DFT results

Q: What does r²SCAN give for PrAgAl$_{2}$ (space group #166)?
A: The spread of the superconducting gap over the Fermi surface in r2SCAN, with any correction for spin-orbit coupling is 34 %, the London penetration depth without defects in r2SCAN, with any correction for spin-orbit coupling is 71 nm, the coherence length without defects in r2SCAN, with any correction for spin-orbit coupling is 189 nm, the product of λ and the phonons' mean square energy is 189.2 meV² and the logarithmic mean energy of the phonons that couple in r2SCAN, with any correction for spin-orbit coupling is 14.0 meV.

Q: What does r²SCAN give for Zr$_{2}$CN (space group #166)?
A: The spread of the superconducting gap over the Fermi surface in r2SCAN, with any correction for spin-orbit coupling is 31 %, the London penetration depth without defects in r2SCAN, with any correction for spin-orbit coupling is 37 nm, the coherence length without defects in r2SCAN, with any correction for spin-orbit coupling is 354 nm, the product of λ and the phonons' mean square energy in r2SCAN, with any correction for spin-orbit coupling is 1074 meV² and the logarithmic mean energy of the phonons that couple is 38.2 meV.